Calculated properties

DFT-PBEsol run on low-cristobalite SiO2(101) (single-silanol coverage: 4.9 nm⁻²), band of the Hf-N stretch of NH2 bonded to Hf (mixed with the motion of the slab's own bonds; one mode per cell) at the reacting site after the step O-HfCl3* + NH3 → O-HfCl2(NH2)* + HCl (earlier: HfCl4 binds at O-H and loses Cl as HCl), simulation cell of 1.6 nm² (remark: such values missed their lab check in r2SCAN+rVV10; another conformer than in r2SCAN+rVV10; the product may have lower forms; less sure, as it couples to atoms that were held) finished: harmonic frequency = 581 cm⁻¹